Computed values

Formula; Symmetry; System; Functional; Result
MnCuGa; P63/mmc; +2.4% equibiaxial strain in (11-20); HSE06; "DOS near EF (about ±0.2 eV) 0.282 states/eV per atom; spin polarization P close to the Fermi level -15.64 %; largest single-site spin moment (m_max) 4.357 μ_B; energy relative to the unstrained structure 8.147 meV per atom; direction-averaged in-plane stress σip (positive for tension) 3.580 GPa"
MgCdPbZnSe4; I-4; -1% uniaxial deformation along [110]; PET-OMAD-S (machine-learned potential); "energy relative to the unstrained structure 0.075 meV per atom; uniaxial stress (tension positive) -0.113 GPa"